Task: estimate the LAK ΔSCF on r²SCAN geometries result for a Zn atom (neighbours O at 1.92, 1.97, 1.97 and 1.97 Å; nearest metal Zn at 2.98 Å) in a-InGaZnO₄ (cooling rate 270 K/ps) (quenched, defect-free, sample ID 2) (remark: not checked against measurements; a learned potential made the glass).
Answer: EB(Zn 2p) − ⟨EB(Zn 2p, defect-free film)⟩ -0.50 eV